InLu3S (Pm-3m) by WC => N(E) within ~0.2 eV of EF 0.471 states/eV per atom
HfMo2Zr (Fm-3m) by HSE06 hybrid DFT (remark: doubtful: the average over energy may be far from the value at the Fermi level itself, and can even change the other way) => N(E) within ~0.2 eV of EF 1.446 states/eV per atom
AgF6PbRb (P312) by r2SCAN meta-GGA => me* 0.98 m_e
AgGaGeSe4 (I-4) by PET-OMat-S (machine-learned potential) => incompressibility 30 GPa
NaO8ScW2 (I-4) by PET-OMAD-S (machine-learned potential) (remark: without LO-TO splitting) => top zone-centre optical mode 894 cm-1
Cd7S2Se2Te3 (R3m) by PET-OMat-S+D3(BJ) (machine-learned potential) (remark: without LO-TO splitting) => top zone-centre optical mode 269 cm-1
ZrNiSi (Pnma) by r2SCAN meta-GGA => enthalpy of formation -0.94 eV atom⁻¹
Al3B3As4Sb2 (P3m1), +1.5% biaxial strain in the (0001) plane by SevenNet-l3i5+D3(BJ) (machine-learned potential) => volume per atom 19.5 Å³ per atom
AlMg2NaTe4 (I-42m) by r2SCAN meta-GGA => orientationally averaged effective hole mass (harmonic average) 0.516 m_e
Fe2NiPd (Cmmm) by PBEsol+DMFT => maximum PM-phase persistent d-shell moment 2.460 μB, largest equal-time local magnetic moment of any d shell 2.716 μB
K2HfRuO6 (Fm-3m) by TPSS (remark: doubtful: the cells may be in different spin or electronic states, so their differences needn't come from the stated change) => N(E) within ~0.2 eV of EF 0.452 states/eV per atom
Li4P2Sr (R-3m) by HSE06 hybrid DFT => volume per atom 17.6 Å³ per atom